Calculated properties

amorphous In-Ga-Zn oxide (In:Ga:Zn = 2:3:1), O atom (neighbours Ga at 1.96 Å (which has 5 O), Zn at 2.06 Å (5 O), In at 2.11 Å (5 O), In at 2.32 Å (5 O); 2.42 Å from the defect) at an O vacancy (charge +2; the missing O was bonded to 2 In, 1 Ga and 1 Zn; nearest metals In at 2.1 Å, Ga at 2.2 Å, In at 2.3 Å, Zn at 2.6 Å and In at 3.2 Å), 1 eV broadening, energy scale calibrated to ZnO's measured peak
functional: r²SCAN with a full core hole
remark: not checked against measurements; a learned potential made the glass
O K-edge XANES peak height (absolute cross section, peak 1 of 2): 1.08 Mb
maximum cross-section σ_max of O K-edge absorption peak 2 of 2: 0.74 Mb

amorphous In-Zn oxide (In:Zn = 1:2), O atom (bonded to 1 In and 3 Zn; 2.51 Å from the defect) at interstitial H (charge -1; as H on metal; nearest metals Zn at 1.6 Å, Zn at 1.7 Å, In at 2.8 Å, Zn at 2.8 Å and Zn at 3.3 Å)
functional: r²SCAN
remark: such values missed their lab check; a learned potential made the glass; usually not the lowest form at this charge
electric quadrupole coupling constant C_Q of the O-17 nucleus: -1.54 MHz
asymmetry parameter of the nuclear quadrupole interaction: 0.78

reconstructed bare β-Si3N4(0001), one impact of a neutral 25 eV Cl atom, incident along the normal, aimed at a point 0.1 Å from the highest Si atom, on a line that passes 0.10 Å from Si 0.6 Å below the top and 1.66 Å from N at the top, slab at 0 K, at the moment of the greatest force on the projectile
functional: PBEsol on r²SCAN geometries
remark: not checked against measurements; one trajectory, not a mean
E_pot relative to the resting slab plus the isolated projectile: 13.35 eV

zero-bias junction of FE ZrO2(001) (Pca2_1) with Ti-terminated TiN(111) on both sides, 8 cation planes thick, rock-salt TiN strained to fit the film, abrupt single-domain model, polarization counted from cubic fluorite, with 1/2 O removed and 1/2 N added for each outermost cation at its top interface, polarized toward the top interface
functional: RPBE on r²SCAN+rVV10 geometries
remark: not checked against measurements; includes any change in the interface's reconstruction
energy change from the stoichiometric interface (relative to O2 and N2 at 0 K, uncorrected): 1.67 eV per O replaced

amorphous phase of InGaZnO4 (3 K/ps quench), In atom (bonded to 4 O and 1 H; to 4 O without the defect; 1.85 Å from the defect) at an O vacancy with one H 2.4 Å away (charge -1; as H on metal; the missing O was bonded to 2 Ga and 1 Zn; the metals nearest to the vacant site are Zn at 1.4 Å, Ga at 1.4 Å, Ga at 2.0 Å, Zn at 3.4 Å and Zn at 3.7 Å)
functional: LAK on r²SCAN geometries
remark: such values missed their lab check, which had only other elements; a learned potential made the glass; it may ionize in a larger cell; metals trap two of the electrons, and in HSE06 such forms are almost never as stable as charge +1
C_Q (e²qQ/h) of ¹¹⁵In: 302 MHz

initially bare tetragonal SrTiO3(001), TiO2-ended, after adsorbing 7.4 HCl per nm², removal of one surface atom as H2O(g), 1.21 nm² cell
functional: HSE06//r²SCAN+rVV10
remark: not checked against measurements; a rebuilt layer, which a real surface needn't reach; an upper bound
E_removal (easiest site found, any ligands from the surface): 1.67 eV

the gas-phase oxidative addition NiCl2 + CH3CH2I → Ni(C2H5)Cl2I
functional: ωB97M-V//ωB97X-D3(BJ)
remark: this method missed its lab check on activation energies; backside and radical paths weren't searched
enthalpy of activation at 298 K (triplet pathway, from separated reactants): 116.7 kJ mol⁻¹

periclase (magnesia), N_O–N_O center, charge +3, C2v symmetry, local vibrational mode: the 2nd highest of 2, an asymmetric Mg-N-Mg stretch
functional: RPBE at r²SCAN's lattice
remark: its lab check passed, but had no case like this
harmonic vibrational frequency: 787 1/cm

ZrSSe (Se/Zr/S, bottom to top) atop monolayer PtSe2, AbC BaC stacking, sites labeled bottom to top, uppercase for anions and lowercase for cations, strained to the same lattice parameter
functional: rev-vdW-DF2
remark: not checked against measurements; sensitive to the choice of valence shells
total energy relative to the AbC AcB stacking: -17.00 meV per unit cell
perpendicular distance between facing atomic planes of neighbouring layers: 2.981 Å

additional tantalum atom in the amorphous SiO2 matrix, q = +1, E_F = E_g/2 above the VBM, average of the lowest-energy sites of all cells
functional: DD-PBE0 on r²SCAN geometries
remark: not checked against measurements; a learned potential made the glass
solution energy referenced to the isolated Ta atom: -4.23 eV

C transport along the (11-24)/[1-100] symmetric tilt grain boundary in hexagonal close-packed Ru
functional: r²SCAN
remark: this method missed its lab check
segregation energy relative to the most stable site in bulk Ru (negative = favourable): -1.42 eV

hydrogen-terminated germanium (111) with one hydrogen atom on every surface atom, band of the symmetric Mo-O stretch of O bonded to Mo (one mode per cell) at the reacting site after the step Ge-H* + MoO2Cl2 → Ge-MoO2Cl* + HCl, computational cell 1.2 nm² in area
functional: PBEsol
remark: not checked against measurements; the product may have lower forms
IR band intensity per simulation cell (electric field along the surface normal): 21 km/mol

RuCp2 adsorbed on bare rutile GeO2(110), coverage 0.93 per nm², intact
functional: r²SCAN+rVV10
surface distortion energy: 0.96 eV
adsorbate contribution to the deformation energy: 1.65 eV
interaction energy of the strained adsorbate and surface in the distortion/interaction analysis: -3.73 eV
nonlocal dispersion contribution to the adsorption energy: -0.63 eV

V_O near the SiO2/relaxed Si0.25Ge0.75(001) interface, site in the amorphous SiO2 film, 0.5 Å off interface 2, CN = 2 (Si)
functional: TASK
remark: one site in one model; shallow levels aren't counted
charge state stable throughout the band gap of Si0.25Ge0.75: 0.00 e

pentatitanium trisilicide (Ti5Si3) (space group No. 193), Zr_Ti, most stable of the symmetry-inequivalent sites
functional: PBEsol on r²SCAN geometries
remark: not checked against measurements
dissolution energy of Zr with elemental bulk Zr and Ti as reference states: -0.11 eV

pre-reaction complex of the gas-phase protolysis ZrF4 + CH3CH(CH3)OH → Zr(CH3CH(CH3)O)F3 + HF, S = 0
functional: ωB97X-D3(BJ)
relative entropy at 298 K and 1 bar (vs. separated reactants): -155.7 J/(mol K)
Hirshfeld charge of the first reactant fragment: -0.26 e

gaseous GeH2(SiH3), name: dihydrido(silyl)germanium
functional: binary-encounter-Bethe (BEB) theory on G0W0 levels//ωB97X-D3(BJ)
remark: not checked against measurements
electron-impact TICS at 70 eV: 9.48 Å²
electron-impact TICS at 100 eV: 8.63 Å²
electron-impact TICS at 200 eV: 6.21 Å²
electron-impact TICS at 500 eV: 3.38 Å²
electron-impact TICS at 1000 eV: 1.98 Å²

Si(100)-(2×1) with 0.5 ML NH2 and 0.5 ML H (one of each on every dimer, NH2 all on one side of the row), band of the Si-N stretch of NH bonded to Mo and Si (mixed with the Mo-N stretch of NH bonded to Mo and Si; the lower in wavenumber of 2 such; one mode per cell) at the reacting site after the step N-H* + MoO2Cl2 → N-MoO2Cl* + HCl, computational cell 1.2 nm² in area
functional: r²SCAN+rVV10
remark: the product may have lower forms
⟨d⟩ of the stretching bonds: 1.772 Å
Cartesian interatomic force constant along the bond: 14.6 eV/Å²
fraction of the band's vibrational character from the assigned motion: 38 %

reaction SiH3Cl* → SiH3* + Cl* on Si-terminated CoSi2(111) precovered with 1.8 PF3 per nm², slab area 1.12 × 10⁻¹⁴ cm² per cell
functional: rev-vdW-DF2
remark: not checked against measurements
reaction energy at infinite separation of the adsorbed species: -0.61 eV

reactant complex of the gas-phase ligand exchange Cu(iPr-amd) + Al(N(CH3)2)3 → Cu(N(CH3)2) + Al(N(CH3)2)2(iPr-amd), singlet; iPr-amd: N,N'-diisopropylacetamidinate
functional: PW6B95-D3(BJ)//ωB97X-D3(BJ)
remark: not checked against measurements
ΔH(298 K) relative to separated reactants: -153.3 kJ mol⁻¹

amorphous In-Zn-O with In:Zn = 1:5, O atom (bonded to 2 In and 2 Zn; 3.89 Å from the defect) at interstitial H (charge -1; as a hydroxyl; nearest metals Zn at 2.4 Å, Zn at 2.6 Å, Zn at 2.7 Å, Zn at 2.9 Å and Zn at 3.0 Å)
functional: r²SCAN
remark: not checked against measurements; a learned potential made the glass; it may ionize in a larger cell; metals trap two of the electrons, and in HSE06 such forms are almost never as stable as charge +1; without the cell's charged background, about 0.2 eV higher per unit of positive charge; with the core hole its sign may differ
ΔE_B(O 1s, initial state) with respect to the pristine-film O average: 0.06 eV
initial-state O 1s core-level shift (CLS) from the same atom's binding energy in the pristine structure: -0.17 eV

bare Cu(110), ordered monolayer of the amine C10H6F17N (R-NH2 → RNH2*, R = 1H,1H,2H,2H-perfluorodecyl)
functional: r²SCAN+rVV10 on rev-vdW-DF2 geometries
remark: not checked against measurements; a thicker slab binds a little more weakly; a small difference, which magnifies errors
reaction energy ΔE_r per molecule inserted into the monolayer (from 2.79 to 3.19 molecules/nm², negative if downhill): -1.7 eV
reaction energy ΔE_r per molecule inserted into the monolayer (from 3.19 to 3.72 molecules/nm², negative if downhill): -1.8 eV

Pb-substituted 3C-SiC (F-43m) at a doping level of 1.5×10²¹ atoms/cm³ (3.12% of Si lattice positions), periodically repeated neutral dopants, lattice constants fixed at the undoped r2SCAN values, no SOC
functional: HSE06 on r²SCAN geometries
remark: not checked against measurements
doping shift ΔE_v of the lowest-energy component of the split VB edge: -0.652 eV
VBM spectral weight (lowest split component): 10 %
doping-induced shift of the second-lowest sublevel of the split valence band edge: 0.055 eV
spectral weight carried by the second-lowest component of the split valence band maximum: 86 %

otherwise H-covered 4H-SiC(000-1) with bilayer steps, reaction CH3Cl(g) → CH3* + Cl* (dissociative adsorption) at two neighbouring atoms of a step's edge (bare Si and bare Si), 2.62 nm² cell
functional: r²SCAN+rVV10
remark: not checked against measurements; a structure isn't fully relaxed; its electronic state is in doubt
energy of the product relative to the separated reactants: -4.67 eV